First-principles data

We ran PBEsol+D3(BJ) on NaIn3As2Se2 in No. 115 and found that its theoretical E_g (direct) is 0.212 eV.
We ran r²SCAN+SOC on BaTaP2 in R-3m and found that its V/N is 22 Å^3/atom.
We ran r2SCAN on the gallium niobium oxide GaNbO4 in No. 1 (P1 ordering, 62% unlike pairs) and found that its ΔE relative to the C2/m configuration is 73.54 meV/atom.
We ran optB88-vdW on the Ag-Pd-Sn compound Ag2Pd3Sn in No. 12 and found that its average DOS within approximately ±0.2 eV of the Fermi level is 0.347 states/eV per atom.
We ran WC on the tantalum germanide TaGe2 in No. 62 and found that its average DOS within approximately ±0.4 eV of the Fermi level is 0.468 states/eV per atom.
We ran optB88-vdW on AgBiS in P1 and found that its E_f is -0.1 eV/atom.
When Hf2Co3Ge in P63/mmc is calculated with SevenNet-0 (machine-learned potential), the V/N is 14 Å^3/atom.
When the Ni-Cu-Al compound Ni2Cu4Al9 in No. 164 is calculated with r2SCAN, the E_f is -0.4 eV/atom.
We ran PET-OMat-S (machine-learned potential) on the sodium calcium yttrium telluride Na3CaYTe4 in No. 215 (remark: without LO-TO splitting) and found that its highest-frequency Γ mode without LO–TO splitting is 217 cm-1.
We ran MS1 on the zirconium oxide ZrO2 in No. 29 (biaxially strained by +3% in the (010) plane, cell otherwise fixed) (remark: doubtful) and found that its electron effective mass m* is 1.65 m_e.
We ran PET-OMat-S (machine-learned potential) on the Mg-La-Ni-Pd compound Mg3La3NiPd2 in No. 189 and found that its stiffness matrix element C44 is 28.32 GPa, its isotropic Poisson ratio (VRH) is 0.349, its longitudinal sound velocity v_l (polycrystalline) is 3.712 km/s, its aggregate shear-wave velocity V_S is 1.786 km/s and its Debye temperature from elastic wave velocities is 208.3 K.
When TaTi4S6Se4 in P3m1 is calculated with LAK, the average DOS within approximately ±0.4 eV of the Fermi level is 0.317 states/eV per atom.
We ran SCAN+rVV10 on ScAg5As in P4/mmm (+2% biaxial strain in the (001) plane, other dimensions held) and found that its average DOS within approximately ±0.2 eV of the Fermi level is 0.493 states/eV per atom.
When MgTaPdAu in P4mm is calculated with PET-OMat-S (machine-learned potential), the E_f is -0.4 eV/atom.
When Ti2SiMoC4 in No. 156 is calculated with PBEsol, the theoretical band gap is 0.0 eV.
We ran r2SCAN on InAl4PAs4 in No. 160 and found that its lattice parameter a is 4.041 angstrom, its unit cell dimension c is 49.64 angstrom, its mass per unit volume is 3.927 g/cm^3 and its mean nearest-neighbor separation is 2.447 angstrom.